First-principles data

At the r2SCAN+rVV10 level, trigonal B12H18N2Na2 [P-3m1, trigonal] shows an elastic constant (C11) of 30.8 GPa, an elastic constant (C12) of 15.5 GPa, an elastic constant (C13) of 8.4 GPa, an elastic constant (C33) of 28.5 GPa, an elastic constant (C44) of 3.4 GPa and an elastic constant (C14) of -0.7 GPa. At the r2SCAN+rVV10 level, triclinic CdC2O4·3H2O [P-1, triclinic] shows an elastic constant (C44) of 13.0 GPa, an elastic constant (C55) of 16.9 GPa, an elastic constant (C66) of 10.7 GPa, an elastic constant (C14) of -5.4 GPa, an elastic constant (C15) of 1.9 GPa and an elastic constant (C16) of -2.3 GPa. At the r²SCAN level, orthorhombic O9P3Sb [C2221, orthorhombic] (remark: elastically unstable) shows an elastic constant (C11) of 68.1 GPa, an elastic constant (C12) of 26.6 GPa, an elastic constant (C13) of 29.2 GPa, an elastic constant (C22) of 73.2 GPa, an elastic constant (C23) of 24.2 GPa and an elastic constant (C33) of 99.8 GPa. According to r²SCAN, orthorhombic BaCaIn4Pd2 [Amm2, orthorhombic] has an elastic constant (C44) of 22.7 GPa, an elastic constant (C55) of 24.5 GPa and an elastic constant (C66) of 47.4 GPa. According to r2SCAN+rVV10, YGaF6 [C2/m] (remark: elastically unstable) has an elastic constant (C46) of 16.8 GPa. According to r²SCAN, monoclinic IrO6PtSr2 [C2/m, monoclinic] has an elastic constant (C46) of -0.1 GPa. According to r²SCAN, tetragonal AlCo4Ti5 [P4/mmm, tetragonal] has an elastic constant (C11) of 250 GPa, an elastic constant (C12) of 89.3 GPa, an elastic constant (C13) of 112 GPa, an elastic constant (C33) of 221 GPa, an elastic constant (C44) of 93.3 GPa and an elastic constant (C66) of 93.5 GPa. According to r²SCAN, orthorhombic AsKLi2 [Pmmn, orthorhombic] has an elastic constant (C44) of 13.8 GPa, an elastic constant (C55) of 9.6 GPa and an elastic constant (C66) of 27.0 GPa. According to r²SCAN, orthorhombic B2BiCaGaO7 [Cmm2, orthorhombic] has an elastic constant (C11) of 290 GPa, an elastic constant (C12) of 105 GPa, an elastic constant (C13) of 95.8 GPa, an elastic constant (C22) of 273 GPa, an elastic constant (C23) of 85.9 GPa and an elastic constant (C33) of 245 GPa. According to r²SCAN, Sr2Ni5Zn5 [Pmmm] has an elastic constant (C11) of 192 GPa, an elastic constant (C12) of 78.3 GPa, an elastic constant (C13) of 62.4 GPa, an elastic constant (C22) of 156 GPa, an elastic constant (C23) of 52.5 GPa and an elastic constant (C33) of 152 GPa. According to r2SCAN+rVV10, barićite (Mg3(PO4)2·8H2O) has an elastic constant (C11) of 114 GPa, an elastic constant (C12) of 17.0 GPa, an elastic constant (C13) of 55.3 GPa, an elastic constant (C22) of 65.7 GPa, an elastic constant (C23) of 23.7 GPa and an elastic constant (C33) of 139 GPa. According to r²SCAN, monoclinic Ru2Y2Zn3 [C2/m, monoclinic] has an elastic constant (C46) of 8.9 GPa. According to r2SCAN+rVV10, monoclinic FeNaS2 [C2/m, monoclinic] (remark: elastically unstable) has an elastic constant (C46) of 3.3 GPa. According to r2SCAN+rVV10, monoclinic Sn5Te7 [C2/m, monoclinic] has an elastic constant (C11) of 42.7 GPa, an elastic constant (C12) of 28.7 GPa, an elastic constant (C13) of 20.6 GPa, an elastic constant (C22) of 66.5 GPa, an elastic constant (C23) of 22.6 GPa and an elastic constant (C33) of 38.8 GPa. At the r2SCAN+rVV10 level, triclinic AuLa3S6 [P-1, triclinic] shows an elastic constant (C24) of -4.1 GPa, an elastic constant (C25) of -6.7 GPa, an elastic constant (C26) of -3.5 GPa, an elastic constant (C34) of -6.4 GPa, an elastic constant (C35) of -5.1 GPa and an elastic constant (C36) of -0.9 GPa. According to r2SCAN+U, La3FeO6 [Cmc21] has an elastic constant (C11) of 190 GPa, an elastic constant (C12) of 75.1 GPa, an elastic constant (C13) of 87.6 GPa, an elastic constant (C22) of 190 GPa, an elastic constant (C23) of 88.9 GPa and an elastic constant (C33) of 232 GPa.